DFT results

The reaction BH3(g) → BH2* + H* (dissociative adsorption; BH2 goes to the Ge atom and H to the Si atom) at the two atoms of one dimer (bare Ge and bare Si) on 2×1 reconstruction of the clean Ge(001) surface (2.56 nm² cell) was studied in r2SCAN+rVV10 (remark: other bonds change too), where its zero-point correction to the reaction energy (from the separated reactants to the product) equals 0.07 eV. The reaction CH3* + H* → CH4(g) (recombinative desorption) at the two atoms of one dimer (Si-CH3 and Si-H) on (001)-(2×1) surface of Si, clean away from the reaction site (2.36 nm² cell) was studied in r2SCAN+rVV10, where its zero-point correction to the reaction energy (to the separated products) equals -0.01 eV.